At the r2SCAN+rVV10//rev-vdW-DF2 level, the reaction Rh(acac)(cod)* → Rh(CH3C(O)CHC(CH2)O)(cod)* + H* on Rh(111) precovered with 10.2 H per nm² (1.57 nm² cell, acac: acetylacetonate, cod: 1,5-cyclooctadiene) (remark: the same calculation in rev-vdW-DF2 missed its lab check on clean surfaces' barriers; the slab's lower magnetic state isn't used) shows an E_TS − E_IS, with the adsorbed reactant as initial state of 0.57 eV and a change in transition-state energy from the clean surface, with both energies relative to the gas of 0.54 eV.